{"compound": "FeInB2O6", "space_group": "R-3, rhombohedral", "system": "uniaxially strained by +2% along [11-20], zero transverse strain", "method": "r2SCAN meta-GGA", "remark": "not the ground state; without LO-TO splitting", "highest Γ-point phonon frequency [cm⁻¹]": 1211}
{"compound": "Ti2TaMoSi4", "space_group": "Pmm2", "method": "DFT (PBEsol)", "Debye temperature Θ_D from the average sound velocity [K]": 384.1}